Task: estimate the r²SCAN result for TaN in I4$_{1}$md, tetragonal (+2.4% biaxial strain in the (001) plane).
Answer: theoretical smallest direct gap 0.842 eV